DFT results

## CaLa4Cu6S10 [P-1], electrons
HSE06 + spin-orbit coupling results
thermoelectric power at 600 K and a carrier density of 1e+18 cm⁻³: -680 uV/K
thermoelectric power at 600 K and a carrier density of 1e+19 cm⁻³: -482 uV/K
thermoelectric power at 600 K and a carrier density of 1e+20 cm⁻³: -287 uV/K
thermoelectric power at 600 K and a carrier density of 1e+21 cm⁻³: -110 uV/K

## monoclinic NaBr·2H₂O [P2₁/c], electron transport
HSE06 + spin-orbit coupling results
thermoelectric power at 600 K and a carrier density of 1e+18 cm⁻³: -473 uV/K
thermoelectric power at 600 K and a carrier density of 1e+19 cm⁻³: -278 uV/K
thermoelectric power at 600 K and a carrier density of 1e+20 cm⁻³: -111 uV/K